Formula & Space group & Case & Functional & Remark & Maximum stable charge [e] \\
\hline
monoclinic ordered Hf$_{0.5}$Zr$_{0.5}$O$_{2}$ & Pc & defect pair of a La dopant on a Hf site and an Y dopant on a Hf site, an ordered alloy & hybrid DFT (HSE06) & the host may rearrange around La_Hf–Y_Hf(+2); shallow levels aren't counted & 2 \\
monoclinic zirconia & P2$_{1}$/c & Y dopant on a Zr site & hybrid DFT (HSE06) & the host may rearrange around Y_Zr(+1); shallow levels aren't counted & 1 \\
wurtzite GaN & P63mc & As on N's site next to Cd on Ga's site & hybrid DFT (HSE06) & As_N–Cd_Ga(+3) can rearrange into a lower defect; As_N–Cd_Ga can rearrange into a lower defect; shallow levels aren't counted & 3 \\